When FeB-type TiSi (+1% biaxial strain in the (001) plane) is calculated with DFT-r2SCAN (remark: without LO-TO splitting), the maximum zone-center phonon frequency (no LO-TO splitting) is 449 1/cm.